r2SCAN+rVV10 run on C₃₂H₃₆Al₂Cl₂CrN₂S₂ (P-1) finished: Bader partial charge averaged over N sites = -1.45 e, Bader partial charge averaged over H sites = 0.02 e, Bader partial charge averaged over Cr sites = 1.33 e, Bader partial charge averaged over Al sites = 2.37 e, Bader partial charge averaged over C sites = -0.08 e, Bader partial charge averaged over S sites = 0.15 e
r²SCAN run on Rb₃AlF₇ (P4/mbm) finished: Bader partial charge averaged over Rb sites = 0.92 e, Bader partial charge averaged over Al sites = 2.63 e, Bader partial charge averaged over F sites = -0.77 e
r2SCAN+U run on Ag₄NiF₇ (P-1) finished: Bader partial charge averaged over Ag sites = 0.89 e, Bader partial charge averaged over Ni sites = 1.49 e, Bader partial charge averaged over F sites = -0.72 e
r²SCAN run on LaMgCu (Pmma) finished: Bader partial charge averaged over La sites = 1.13 e, Bader partial charge averaged over Mg sites = 0.86 e, Bader partial charge averaged over Cu sites = -1.99 e
r²SCAN run on RhPt₁₂Ga₃ (P4/mmm) finished: Bader partial charge averaged over Rh sites = 0.33 e, Bader partial charge averaged over Pt sites = -0.28 e, Bader partial charge averaged over Ga sites = 1.00 e
r²SCAN run on YFeGa₄ (P2₁/m) finished: Bader partial charge averaged over Y sites = 1.61 e, Bader partial charge averaged over Fe sites = -0.30 e, Bader partial charge averaged over Ga sites = -0.33 e
r2SCAN+rVV10 run on Ba₄PI₃ (Cmmm) finished: Bader partial charge averaged over Ba sites = 1.23 e, Bader partial charge averaged over P sites = -2.02 e, Bader partial charge averaged over I sites = -0.97 e
r²SCAN run on Sr₂PtAl₃ (P6₃/mmc) finished: Bader partial charge averaged over Sr sites = 1.24 e, Bader partial charge averaged over Pt sites = -3.35 e, Bader partial charge averaged over Al sites = 0.29 e
r2SCAN+rVV10 run on C₁₃H₁₀Br₂N₂O (C2/c) finished: Bader partial charge averaged over C sites = 0.19 e, Bader partial charge averaged over H sites = 0.16 e, Bader partial charge averaged over O sites = -1.29 e, Bader partial charge averaged over N sites = -1.33 e, Bader partial charge averaged over Br sites = -0.09 e
r²SCAN run on Sc5PTe4 (R-3m) finished: Bader partial charge averaged over Sc sites = 1.56 e, Bader partial charge averaged over P sites = -2.03 e, Bader partial charge averaged over Te sites = -1.44 e
r2SCAN+rVV10 run on C₁₇H₂₆N₂O₉ (P1) finished: Bader partial charge averaged over C sites = 0.63 e, Bader partial charge averaged over H sites = 0.10 e, Bader partial charge averaged over O sites = -1.20 e, Bader partial charge averaged over N sites = -1.22 e
r²SCAN run on CaPd₅Sn (P4/mmm) finished: Bader partial charge averaged over Ca sites = 1.33 e, Bader partial charge averaged over Pd sites = -0.43 e, Bader partial charge averaged over Sn sites = 0.82 e
r2SCAN+U run on Sr2CoIrO6 (P-1) finished: Bader partial charge averaged over Sr sites = 1.64 e, Bader partial charge averaged over Co sites = 1.49 e, Bader partial charge averaged over Ir sites = 2.23 e, Bader partial charge averaged over O sites = -1.17 e
r2SCAN+U run on RbBiCu₂F₈ (I422) finished: Bader partial charge averaged over Rb sites = 0.91 e, Bader partial charge averaged over Bi sites = 2.32 e, Bader partial charge averaged over Cu sites = 1.40 e, Bader partial charge averaged over F sites = -0.76 e
r²SCAN run on NaIrAs (P4/nmm) finished: Bader partial charge averaged over Na sites = 0.82 e, Bader partial charge averaged over Ir sites = -0.47 e, Bader partial charge averaged over As sites = -0.34 e
r²SCAN run on Gd₂Zr₂O₇ (Fd-3m) finished: Bader partial charge averaged over Gd sites = 2.21 e, Bader partial charge averaged over Zr sites = 2.68 e, Bader partial charge averaged over O sites = -1.40 e
r²SCAN run on Y₆TeSe₂S₃ (C2/m) finished: Bader partial charge averaged over Y sites = 1.68 e, Bader partial charge averaged over Te sites = -1.45 e, Bader partial charge averaged over Se sites = -1.54 e, Bader partial charge averaged over S sites = -1.86 e
r²SCAN run on Pd₃AuAl₄ (R3) finished: Bader partial charge averaged over Pd sites = -1.77 e, Bader partial charge averaged over Au sites = -2.03 e, Bader partial charge averaged over Al sites = 1.83 e
r²SCAN run on MgZnRhO₄ (Imma) finished: Bader partial charge averaged over Mg sites = 1.75 e, Bader partial charge averaged over Zn sites = 1.34 e, Bader partial charge averaged over Rh sites = 1.60 e, Bader partial charge averaged over O sites = -1.17 e
r²SCAN run on Fr₆Be₈O₁₁ (P-1) finished: Bader partial charge averaged over Fr sites = 0.84 e, Bader partial charge averaged over Be sites = 1.74 e, Bader partial charge averaged over O sites = -1.72 e
r²SCAN run on Y₅Fe₂Zn (I4/mcm) finished: Bader partial charge averaged over Y sites = 1.25 e, Bader partial charge averaged over Fe sites = -1.94 e, Bader partial charge averaged over Zn sites = -2.36 e
r²SCAN run on CsRb₂CaF₅ (Immm) finished: Bader partial charge averaged over Cs sites = 0.91 e, Bader partial charge averaged over Rb sites = 0.89 e, Bader partial charge averaged over Ca sites = 1.65 e, Bader partial charge averaged over F sites = -0.87 e
r²SCAN run on LaY₄Pd₅ (P4/mmm) finished: Bader partial charge averaged over La sites = 1.32 e, Bader partial charge averaged over Y sites = 1.66 e, Bader partial charge averaged over Pd sites = -1.59 e
r²SCAN run on TmPd2Sn (Fm-3m) finished: Bader partial charge averaged over Tm sites = 1.65 e, Bader partial charge averaged over Pd sites = -0.86 e, Bader partial charge averaged over Sn sites = 0.07 e
r2SCAN+rVV10 run on C₁₆H₁₅BrN₂S₂ (P-1) finished: Bader partial charge averaged over C sites = 0.10 e, Bader partial charge averaged over H sites = 0.04 e, Bader partial charge averaged over N sites = -1.28 e, Bader partial charge averaged over S sites = 0.19 e, Bader partial charge averaged over Br sites = 0.01 e
r²SCAN run on Ti₂NiPtGe₂ (Pm) finished: Bader partial charge averaged over Ti sites = 1.52 e, Bader partial charge averaged over Ni sites = -0.93 e, Bader partial charge averaged over Pt sites = -1.63 e, Bader partial charge averaged over Ge sites = -0.24 e
r²SCAN run on K₃LiSiO₄ (P2₁/c) finished: Bader partial charge averaged over K sites = 0.84 e, Bader partial charge averaged over Li sites = 0.88 e, Bader partial charge averaged over Si sites = 3.27 e, Bader partial charge averaged over O sites = -1.67 e
r2SCAN+rVV10 run on C₁₃H₁₅NO₆ (P-1) finished: Bader partial charge averaged over C sites = 0.39 e, Bader partial charge averaged over H sites = 0.24 e, Bader partial charge averaged over O sites = -1.25 e, Bader partial charge averaged over N sites = -1.17 e
r²SCAN run on Rb₂Cd₂Si₂O₇ (P-31m) finished: Bader partial charge averaged over Rb sites = 0.84 e, Bader partial charge averaged over Cd sites = 1.36 e, Bader partial charge averaged over Si sites = 3.29 e, Bader partial charge averaged over O sites = -1.57 e
r²SCAN run on MgIr₂Al (Fm-3m) finished: Bader partial charge averaged over Mg sites = 1.63 e, Bader partial charge averaged over Ir sites = -1.91 e, Bader partial charge averaged over Al sites = 2.20 e
r2SCAN+rVV10 run on Pb₂PdBr₆ (P2₁/c) finished: Bader partial charge averaged over Pb sites = 1.24 e, Bader partial charge averaged over Pd sites = 0.47 e, Bader partial charge averaged over Br sites = -0.49 e
r²SCAN run on Ca₂NiCuAs₂ (P-6m2) finished: Bader partial charge averaged over Ca sites = 1.43 e, Bader partial charge averaged over Ni sites = -0.34 e, Bader partial charge averaged over Cu sites = -0.15 e, Bader partial charge averaged over As sites = -1.18 e